DFT (PBEsol) gives a random distribution of Nb on the Ru sublattice of hexagonal Ru (P6_3/mmc) (defect-to-lattice-site ratio 12.0:100) a mass density of 12.1 g cm⁻³ and a volumetric strain with respect to the ideal crystal with an equal number of sites (error bar of at least 0.5 percentage points) of 4.0 %.

PBE0-D3(BJ)//ωB97X-D3(BJ) gives gaseous Mn(CF3)(CO)5 (name: pentacarbonyl(trifluoromethyl)manganese) (remark: not checked against measurements; the double hybrid and the other functionals disagree) an ionization energy without geometry relaxation of 9.22 eV and an adiabatic ionization potential of 8.85 eV.

LAK on r2SCAN geometries gives a Ga atom (neighbours O at 1.83, 1.84, 1.87 and 1.92 Å; nearest metal In at 3.09 Å; 3.19 Å from the defect) at an O vacancy (charge +2; the missing O was bonded to 1 In, 2 Ga and 1 Zn; nearest metals In at 2.2 Å, Ga at 2.3 Å, Ga at 2.3 Å, Zn at 2.4 Å and Ga at 3.2 Å) in amorphous In-Ga-Zn oxide (In:Ga:Zn = 1:2:1) (remark: such values missed their lab check; a learned potential made the glass; includes a lasting rearrangement of the glass; the sign means little, as η is near 1) a ⁷¹Ga QCC (C_Q) of -15.1 MHz and an asymmetry parameter η of the electric field gradient tensor of 0.99.

DFT (r2SCAN) predicts that the V_Ga defect at the 30° Shockley partial with Sb core in cubic Ga1 Sb1 (F-43m) (Burgers vector 1/6⟨112⟩, line along ⟨110⟩, glide plane (111), core structure: glide set, with its core atoms paired along the line, one defect per 17.3 Å of line) (remark: this method missed its lab check in Si; includes the potential of a charged line, which depends on the cell) has a binding energy to the dislocation (positive = attractive) at a Fermi level 0.09 eV above the VBM of 0.98 eV and a binding energy to the dislocation (positive = attractive) at a Fermi level 0.36 eV above the VBM of 0.84 eV.

binary-encounter-Bethe (BEB) theory on G0W0 levels//ωB97X-D3(BJ) gives gaseous FeCl(CO)2 (name: dicarbonylchloroiron) (remark: not checked against measurements; a ground state's spin is unsure) an ionization rate constant K_iz for Maxwellian electrons at T_e = 2 eV of 4.2e-16 m³/s, an ionization rate constant K_iz for Maxwellian electrons at T_e = 3 eV of 2.9e-15 m³/s, an ionization rate constant K_iz for Maxwellian electrons at T_e = 5 eV of 1.7e-14 m³/s and an ionization rate constant K_iz for Maxwellian electrons at T_e = 10 eV of 8.6e-14 m³/s.

r2SCAN+rVV10 gives a vacuum-separated HfO2 (-111) slab containing 6 cation layers and constructed from the monoclinic structure (space group P21/c) (bare film, 1 Hf replaced by Ta and 1 O replaced by N per 44 Å², dopants one cation layer below the surface) (remark: not checked against measurements) a mean bond-vector displacement upon doping in cation plane 1 from the face nearest the dopants of 0.07 Å, a mean bond-vector displacement upon doping in cation plane 2 from the face nearest the dopants of 0.09 Å, a mean bond-vector displacement upon doping in cation plane 3 from the face nearest the dopants of 0.04 Å, a mean bond-vector displacement upon doping in cation plane 4 from the face nearest the dopants of 0.02 Å, a mean bond-vector displacement upon doping in cation plane 5 from the face nearest the dopants of 0.01 Å and a mean bond-vector displacement upon doping in cation plane 6 from the face nearest the dopants of 0.01 Å.

r2SCAN+rVV10 with HSE06 band edges gives substitutional Au on the Sb site (AuSb) in stibnite Sb2S3 (4c site, 6-fold coordinated by sulfur, average site–S distance 2.84 Å) a ZPL (e⁻ capture at q = 0) of 0.98 eV, a Franck–Condon relaxation energy on electron trapping by the 0 charge state of 0.37 eV, an average phonon energy ⟨ħω⟩ for electron trapping at a defect of charge 0 of 27 meV, a lower bound on the HR factor for electron capture at charge 0 of 13.8, a classical energy barrier to non-radiative electron capture by the defect in charge state 0 of 0.25 eV and a PL FWHM (300 K, electron capture, initial charge 0) of 0.34 eV.

PBEsol on r2SCAN+rVV10 geometries gives a (001) superlattice of rock-salt MgO and ZnO (3 and 1 cation planes in turn, stress-free, space group P4/mmm, pseudocubic axes a ≤ b) (remark: this method missed its lab check) an electronic dielectric constant along a of 3.68, a bb component of the electronic dielectric tensor of 3.68 and an optical permittivity ε_∞ along c of 3.58.

ωB97M-V/SMD//B3LYP-D4 gives the second transition state in the aqueous oxidation of the Si-H bond of Si(SiH3)F2-H (a cluster model of silicon) by H2O2 with F⁻ (3 further explicit waters, etchant at 1 mol/L, its parts already together, multistep oxidation; at this point: Si-F forms, H-O forms, Si-H breaks, O-O breaks and H transfer) a bond order (Wiberg) of the Si–H linkage to the departing fragment of 0.54, a central Si atomic charge (IAO) of 1.43 e and an IAO charge on the leaving H of -0.18 e.

HSE06 on r2SCAN geometries gives an O atom (bonded to 2 In and 2 Ga at 1.97 to 2.21 Å) in amorphous oxide of In and Ga in the atomic ratio 1:1 (no defects, quench #6) (remark: such values missed their lab check; a learned potential made the glass) a ¹⁷O quadrupole coupling constant (C_Q) of 1.97 MHz.

r2SCAN ΔSCF on r2SCAN+rVV10 geometries predicts that a surface Zn atom (bonded to 2 O and F, and to Cl of the adsorbate; 1.2 Å below the adsorbate-free surface's top heavy atom) beside reacted SiMe3Cl (split into C3H9Si (on F) and Cl (on Zn)) on wurtzite ZnO(10-10) fluorinated to 11.9 F/nm² (coverage = 0.75/nm2) (remark: its lab check passed, but had no case like this; the surface is metastable, as it has a lower form; other products may be lower) has a zinc 2p3/2 core-electron binding energy shift (ΔCEBE) from the same level in the substrate of 0.26 eV, an initial-state contribution to the substrate-referenced zinc 2p3/2 binding-energy shift of -0.18 eV and a final-state contribution to the Zn 2p3/2 core-level shift relative to the substrate peak of 0.44 eV.

ωB97M-V/C-PCM//B3LYP-D4 gives the reaction of NH2OH, via its O atom, with the SiO2 cluster model SiF3-OSiH3 that breaks the Si–O bond in aqueous solution (plus 3 explicit H2O, etchant conc. 1 M, proceeding associatively) (remark: this method missed its lab check) a ΔG of the reactant complex vs. separated reactants (25 °C) of 29.0 kJ mol⁻¹, a ΔG‡(TS1) vs. separated reactants (Si–O formation, 25 °C) of 31.0 kJ mol⁻¹, a ΔG of the first intermediate (adduct) vs. separated reactants at 25 °C of 25.2 kJ mol⁻¹, a Gibbs free energy of the second transition state (H transfer) relative to the separated reactants at 25 °C of 37.2 kJ mol⁻¹, a ΔG of the second intermediate vs. separated reactants (adduct, 25 °C) of -11.4 kJ mol⁻¹ and a Gibbs energy ΔG of transition state 3 (silicon–oxygen bond formation) at 25 °C with respect to the reactants at infinite separation of 4.4 kJ mol⁻¹.